Computed values

We ran r2SCAN meta-GGA on CoBa3O5 (I4/mcm) and found that its bulk modulus is 78 GPa. We ran r2SCAN+rVV10 on InSiTe3 (P-31m) and found that its bulk modulus is 27 GPa. When TlPd5Sb (P4/mmm) is calculated with r2SCAN meta-GGA, the bulk modulus is 142 GPa. When CrSI (Pmmn) is calculated with r2SCAN+rVV10, the bulk modulus is 31 GPa. When ilmenite-type MgSnO3 (R-3) is calculated with r2SCAN meta-GGA, the bulk modulus is 160 GPa. When DyHCl2 (P63/mmc) is calculated with r2SCAN+rVV10, the bulk modulus is 33 GPa. We ran r2SCAN meta-GGA on BaMgO2 (P3121) and found that its bulk modulus is 86 GPa. When Sb4Te3 (R-3m) is calculated with r2SCAN+rVV10, the bulk modulus is 34 GPa. When Sr2AlSbO6 (Fm-3m) is calculated with r2SCAN+rVV10, the bulk modulus is 182 GPa. We ran r2SCAN meta-GGA on W2La2O9 (P21/c) and found that its bulk modulus is 119 GPa. We ran r2SCAN meta-GGA on Ni2SrGe2 (I4/mmm) (no spin) and found that its bulk modulus is 72 GPa. We ran r2SCAN meta-GGA on Pt2ScSi (Pnma) and found that its bulk modulus is 183 GPa.